* solid C2H8OSi (SMILES COC[SiH3]), molecular crystal, space group Pna21, 8 formula units per primitive cell: rev-vdW-DF2 mean Si-C bond length 1.892 Å, shortest intermolecular Si-H contact 2.96 Å, shortest intermolecular Si-C contact 3.79 Å, shortest intermolecular Si-Si contact 4.27 Å
* solid C8H18Si2 (SMILES C[Si](C)(C)C#C[Si](C)(C)C), molecular crystal, space group P21/c, Z = 2 in the primitive cell: rev-vdW-DF2 mean Si-C bond length 1.869 Å, shortest intermolecular C-H contact 2.86 Å, shortest intermolecular H-H contact 2.36 Å, shortest intermolecular Si-H contact 3.65 Å
* solid C12H24Si3 (SMILES C[Si](C)(C)C#C[Si](C)(C)C#C[Si](C)(C)C), molecular crystal, space group Fdd2, 2 formula units per primitive cell: rev-vdW-DF2 mean Si-C bond length 1.864 Å, shortest intermolecular C-H contact 2.70 Å, shortest intermolecular H-H contact 2.41 Å, shortest intermolecular C-C contact 3.56 Å
* solid C8H12Si (SMILES C=C[Si](C=C)(C=C)C=C), molecular solid, Pbca (No. 61), 8 formula units per unit cell: rev-vdW-DF2 mean Si-C bond length 1.873 Å, shortest intermolecular C-H contact 2.82 Å, shortest intermolecular H-H contact 2.33 Å, shortest intermolecular Si-H contact 3.39 Å